Computed values

amorphous HfO2 surface bearing 6.7 OH groups per nm², reaction O-H* + Hf(NO3)4 → O-Hf(NO3)3* + HNO3 at a full inhibitor layer of butanethiol (bound by BuSH + OH* → C4H9S* + H2O; 3.3 per nm²), less one molecule per cell,, 1.19 nm² cell / rev-vdW-DF2//r²SCAN+rVV10 (remark: not checked against measurements; one patch of a glass that a learned potential made) / ΔE_rxn (separated reactants → separated products): -0.47 eV